First-principles data

formula & system & theory & remark & result \\
\hline
amorphous Ta$_{2}$O$_{5}$ with 4.7 OH groups/nm² & surface Ta atom (bonded to 5 O, and to N of the adsorbate; 3.8 Å below the adsorbate-free surface's top heavy atom) beside intact adsorbed aniline, surface coverage 0.79 nm⁻² & HSE06 ΔSCF on r²SCAN+rVV10 geometries & its lab check passed, but had no case like this; one small patch, and a learned potential made the glass; the surface is metastable, as it has a lower form; less sure for a transition metal in a compound & Ta 4f7/2 chemical shift referenced to the substrate's own Ta 4f7/2 line -0.34 eV \\
bare cubic TaN(100), distorted & surface Ta atom (bonded to H and 5 N; 0.6 Å below the adsorbate-free surface's top heavy atom; one of 3 alike) beside intact adsorbed trisilylamine, coverage 0.65 per nm² & PBEsol ΔSCF on r²SCAN+rVV10 geometries & its lab check passed, but had no case like this; the thin slab distorts; the surface is metastable, as it has a lower form; the slab is probably too thin, so it may be 0.4 eV off; at best metastable, as a reacted form is lower; a bond of the surface opens & Ta 4f7/2 chemical shift referenced to the substrate's own Ta 4f7/2 line -0.36 eV \\
clean β-Si$_{3}$N$_{4}$(0001) slab & Ta atom (bonded to 4 N and H, and to N of the surface) of intact adsorbed Ta(NtBu)(NEt2)3, surface coverage 0.67 nm⁻² & PBEsol ΔSCF on r²SCAN+rVV10 geometries & not checked against measurements; the surface is metastable, as it has a lower form; less sure for a transition metal in a compound & core-level Ta 4f7/2 binding-energy shift (relative to Ta bonded to 4 N in gaseous Ta(NtBu)(NEt2)3) 1.75 eV \\
pristine aluminum (111) substrate & Ta atom (bonded to 5 Cl, and to 4 Al of the surface) of intact adsorbed TaCl5, surface coverage 0.91 nm⁻² & RPBE ΔSCF on r²SCAN+rVV10 geometries & not checked against measurements; less sure for a transition metal in a compound & shift in Ta 4f7/2 core ionisation energy (binding energy plus adsorbate-free surface work function) relative to tantalum attached to 5 Cl in TaCl$_{5}$ gas -5.55 eV \\